the reaction Ru(dmpd)* → Ru(CH3C(CH2)CC(CH2)CH3)* + H* on Ru(10-11) (dmpd: 2,4-dimethylpentadienyl) was studied in optB88-vdW//rev-vdW-DF2 (remark: the same calculation in rev-vdW-DF2 missed its lab check), where its reaction barrier measured from the adsorbed reactant equals 0.90 eV.
the H-transfer step from adsorbed CH3C(N)NCHO to the Cu(111) surface, CH3C(N)NCHO* → CH3C(N)NCO* + H* was studied in r²SCAN+rVV10//rev-vdW-DF2 (remark: not checked against measurements), where its reaction energy relative to isolated adsorbed species, without coadsorbate interactions equals 0.60 eV.
Within r²SCAN+rVV10, a SrRuO3/t-BaTiO3 (P4mm)/SrRuO3 (001) junction with SrO-terminated electrodes at zero bias (short circuit) (13 cation planes thick, ending in TiO2, cubic perovskite SrRuO3 strained to fit the film, abrupt single-domain model, planes counted from the interface that the polarization points away from) (remark: not checked against measurements) is found to have a N(EF) in cation plane 13 of 0.061 per eV per cation.
Within PBE0-D3(BJ), the gas-phase reaction Sb(NEtMe)3 → Sb(NEtMe)2 + NEtMe is found to have a length of the Sb-N bond to the dissociating ligand before dissociation of 2.042 Å, a Wiberg-Mayer bond order to the leaving group (total) of 0.79, a relaxed bond force constant k_relaxed for the bond that dissociates of 249 N/m, a q_Bader(LG), reactant (LG = leaving group) of -0.53 e and a bond snapping energy (electronic, unrelaxed fragments) of 256 kJ mol⁻¹.
The reaction AlMe2(OiPr) → AlC4H10O* + CH3* (AlMe2(OiPr) = isopropoxodimethylaluminium) at a full inhibitor layer of aniline (bound by aniline → C6H6N* + ½ H2; 2.0 per nm²) on bare W(110) (1.48 nm² cell, gas at 10 Pa) was studied in transition-state theory on optB88-vdW//r²SCAN+rVV10 (remark: not checked against measurements; a higher saddle may lie on the way; with estimated vibrations), where its Ea(from adsorbed state, 250 °C) in the Arrhenius rate law equals 0.20 eV, its log10 of the surface reaction rate constant relative to the adsorbed state, k in s⁻¹, T = 250 °C equals 11.1, its log10 of the backward rate constant (s⁻¹) at 250 °C equals 10.4 and its log10 of the forward rate per site in s⁻¹ at 250 °C, ignoring the reverse reaction equals 4.3.
Al3Li (Pm-3m, cubic) was studied in PBEsol + defect scattering theory (remark: not checked against measurements; defects are too plentiful for the dilute model), where its residual resistivity per at.% excess Al in the dilute limit, with Al_Li antisite defects equals 1.72 μΩ-cm and its residual resistivity per at.% excess Li in the dilute limit, with Li_Al antisite defects equals 2.90 μΩ-cm.
the gas-phase silylation Si(OCH3)4 + Si2H6 → CH3OSi(OCH3)(SiH3)OCH3 + SiH3OCH3 was studied in ωB97X-D3(BJ), where its first reactant's reacting Si–O bond length equals 1.63 Å, its Mayer bond order in reactant 1 of the Si–O bond involved in the reaction equals 1.21, its Hirshfeld partial charge on the Si atom of the first reactant equals 0.55 e, its Si-Si bond length (reacting bond, second reactant) equals 2.33 Å, its Si-Si Mayer bond order (reacting bond, second reactant) equals 0.95 and its q(Si) (Hirshfeld, reacting atom of reactant 2) equals 0.2 e.
The reaction Ru(EtCp)* + H2 → RuH* + EtCpH on amorphous SiO2 with 4.1 OH per nm², carrying the product of O-H* + Ru(EtCp)(dmpd) → O-Ru(EtCp)* + Hdmpd (A = 1.45 nm², P = 10 Pa) was studied in transition-state theory on r²SCAN+rVV10 (remark: not checked against measurements; a structure isn't fully relaxed; one patch of a glass that a learned potential made; the precursor's own reaction is doubtful; the product can fall back, so it assumes a further step that takes 1 s; the reference surface isn't in its lowest form; the reference surface relaxed to a lower form; the saddle may be that of another motion; the slab has a lower form; with estimated vibrations), where its log10 of the net turnover frequency in s⁻¹ at 150 °C, neglecting competing reactions equals -11.3, its log10 of the net turnover frequency in s⁻¹ at 250 °C, neglecting competing reactions equals -11.3, its log10 of the net turnover frequency in s⁻¹ at 350 °C, neglecting competing reactions equals -11.3 and its log10 of the net turnover frequency in s⁻¹ at 450 °C, neglecting competing reactions equals -11.4.
MoOCl4 adsorbed on C2H5-precovered Mo(110) with 3.6 C2H5 per nm² (simulation cell of 1.12 nm² in the surface plane) was studied in rev-vdW-DF2 (remark: this method missed its lab check on clean surfaces; the layer rearranges into a higher form than its reference, and a lower one may exist; an adsorbed state may be short-lived; it may split as it lands), where its binding energy to the surface (negative if bound) equals -5.61 eV and its coverage-induced change in adsorption energy from the clean surface (positive if weaker) equals 0.46 eV.
Within r²SCAN+rVV10, the reaction O-H* + Hf(MeCp)2Me(OMe) → O-Hf(MeCp)2(OMe)* + CH4 (Hf(MeCp)2Me(OMe) = methoxo(methyl)bis(methylcyclopentadienyl)hafnium) at a full inhibitor layer of acetylacetone (enol) (bound by Hacac + OH* → C5H7O2* + H2O; 3.3 per nm²) on amorphous HfO2 with 6.7 OH/nm² (lateral cell area: 1.19 nm²) (remark: not checked against measurements; a surface atom is drawn up, over an unknown barrier; one patch of a glass that a learned potential made; the separated products may be too high) is found to have a reaction energy from the separated reactants to the separated products of 0.26 eV.
an O vacancy in the near-interface region of SiO2 on polar-face 4H-SiC (depth 1.7 Å in a-SiO2 from interface 2 with the C face (000-1) of 4H-SiC, site with 2 Si neighbours) was studied in HSE06 hybrid DFT (remark: one site in one model; this method missed its lab check), where its isotropic 29Si hyperfine parameter at the most spin-polarized atom in charge state +1 equals -1074.4 MHz.
Within r2SCAN meta-GGA, CsCl-type RhAl(110) with one adsorbed O atom per cell (100 Å² surface cell) (remark: not checked against measurements; a wider cell would probably scatter more) is found to have a k∥-conserving fraction of electron reflection of 0.73 and an interband reflection probability of electrons of 0.19.
A Zn atom (neighbours O at 1.99, 2.01 and 2.01 Å; nearest metal Zn at 2.65 Å; 1.86 Å from the defect) with the most spin in its sphere at an O vacancy (charge +1; the missing O was bonded to 1 Ga and 3 Zn; nearest metals Zn at 1.8 Å, Zn at 1.9 Å, Zn at 2.6 Å, Ga at 3.0 Å and In at 3.4 Å) in amorphous InGaZnO4 was studied in HSE06 on r²SCAN geometries (remark: not checked against measurements; a learned potential made the glass; the isotropic part lacks core polarization; this form is never the stable one in HSE06), where its Fermi contact term a_iso for ⁶⁷Zn equals 375 MHz, its ⁶⁷Zn HFC tensor principal value of least magnitude equals 364 MHz, its principal ⁶⁷Zn hyperfine coupling constant of intermediate magnitude equals 365 MHz and its zinc-67 principal hyperfine parameter A of largest magnitude equals 395 MHz.
Within r²SCAN+rVV10, the reaction Sc* + pyridine(g) → Sc(py)* (py = pyridine) at a top Sc atom (originally bonded to 5 F) on 5-fold site on the ScF3(100) surface (lateral cell area of 1.62 nm²) (remark: not checked against measurements) is found to have a reaction energy for uptake of the ligand of -1.84 eV.
a 3-atom Mo cluster on TiN(111), with a full layer of F in the places of the next N (lowest heaped or upright form) was studied in r²SCAN+rVV10 (remark: an idealized termination), where its shortest intracluster Mo–Mo distance equals 2.15 Å, its closest contact with a surface F atom equals 2.25 Å, its sum of the Bader charges of the cluster atoms equals 0.92 e, its cluster net spin magnetic moment from Hirshfeld analysis equals 1.0 μ_B and its energy to detach the cluster from the support with its shape held frozen (positive if bound) equals 1.38 eV.
Within ωB97M-V//ωB97X-D3(BJ), gaseous Ti(SMe)4 (name: tetrakis(methanethiolato)titanium) is found to have a Ti-centred 3d character of the orbital holding the additional electron in the structurally relaxed anion of 89 %, an excess-electron orbital weight outside the occupied free-atom shells (relaxed anion) of 4 % and a r_rms of the extra electron's orbital in the relaxed anion of 1.3 Å.
Within scalar-relativistic r²SCAN, a single gas-phase pair of neutral Ir and Bi atoms (lowest unrestricted SCF solution located) is found to have an expectation value of S² at a separation of 1 Å of 2.01, an expectation value of S² at a separation of 1.1 Å of 2.01, an expectation value of S² at a separation of 1.2 Å of 2.01, an expectation value of S² at a separation of 1.3 Å of 2.02, an expectation value of S² at a separation of 1.4 Å of 2.01 and an expectation value of S² at a separation of 1.5 Å of 0.00.
Within PBEsol on r²SCAN+rVV10 geometries, a free-standing wurtzite (P6_3mc) ZnO(0001) slab with 2 cation layers (adsorption of OH⁻ at the positive polar face and H⁺ at the opposite face, each at an areal density of 2 per 36 Å², 2×2 cell) (remark: not checked against measurements) is found to have an E_surf (mean of both faces, relative to the crystal and free H2O at 0 K) of 0.44 J m⁻² and an energy with respect to bulk wurtzite (P63mc) and gas-phase H2O at 0 K of 246.1 meV per cation.
diffusion of the Al self-interstitial in bulk CoAl was studied in r2SCAN meta-GGA (remark: this method missed its lab check; the defect's lowest form includes an antisite, and might come apart; a path might leave an antisite behind; the host has moments that may be an artifact; not relaxed in its magnetic state), where its migration energy (Em) equals 0.62 eV.
N on C's site in C (Fd-3m) (in its lowest form at each charge) was studied in HSE06 hybrid DFT, where its thermodynamic transition level ε(0/-1) relative to the valence band maximum at a hydrostatic volumetric strain of -1.5% equals 4.652 eV, its thermodynamic transition level ε(0/-1) relative to the valence band maximum at a hydrostatic volumetric strain of +1.5% equals 4.577 eV, its (0/-1) transition level above the valence band maximum under -2% biaxial (001) in-plane strain, for the lowest-energy orientation equals 4.542 eV, its (0/-1) transition level above the valence band maximum under +2% biaxial (001) in-plane strain, for the lowest-energy orientation equals 4.258 eV, its CTL (0/-1) from the valence band edge at -1% strain, [110] uniaxial loading, most favourable orientation equals 4.547 eV and its CTL (0/-1) from the valence band edge at +1% strain, [110] uniaxial loading, most favourable orientation equals 4.490 eV.
The reaction Si-O + NH3 → Si-NH2 + H-O of one molecule with one Si-O bond in amorphous SiO_x network with stoichiometry x = 1.75 (represented by Si40O70) (one site chosen for a low-lying TS, d(Si–O) = 1.63 Å, ∠Si–O–Si = 140°, 4 O on the attacked Si, 2 Si on the leaving O) was studied in transition-state theory on r²SCAN+rVV10 (remark: not checked against measurements; the glass is a bond-switching model; may be several orders of magnitude too high; no tunnelling or back reaction), where its log₁₀ of the elementary-step rate constant in s⁻¹ once the molecule has reached the bond, at 25 °C equals -2.8 and its log10 of the number of reactions per bond per second at 25 °C when equilibrated with the gas at 1 bar equals -2.9.
Within ωB97X-D3(BJ), gaseous SnMe2(OMe)⁻ (singlet, anion of: methoxodimethyltin) is found to have a ZPE of 3.004 eV.
Within LAK, Mg3Pt2Al (Fd-3m) (r2SCAN structure) is found to have a ρ₀ × λ, isotropic constant electron mean free path of 17.7 ×10⁻¹⁶ Ω m².
Within r²SCAN+rVV10, Cs single atom on defective free-standing 1H-MoS2 monolayer with a four-atom vacancy (1 Mo + 3 neighbouring S) cut from the upper side (at the energy maximum along the penetration reaction coordinate) is found to have a deformation energy of the sheet of 3.23 eV.